Within r2SCAN, V_O + 2H near the interface of a-Al2O3 on bixbyite In2O3(001) (2.4 Å into the bixbyite In2O3 from interface 1) (remark: one site in one model; the passivant doesn't stay bonded at the defect; a nearby site is lower; a lower state of another sort isn't counted; its depth differs with its charge; not checked against measurements) is found to have a binding energy (positive if bound) relative to 2 separate atoms of interstitial H 7.3 Å into the bixbyite In2O3 (Fermi level at the VBM of bixbyite In2O3) of -0.78 eV and a binding energy (positive if bound) relative to 2 separate atoms of interstitial H 7.3 Å into the bixbyite In2O3 (Fermi level at mid-gap of bixbyite In2O3) of -0.78 eV.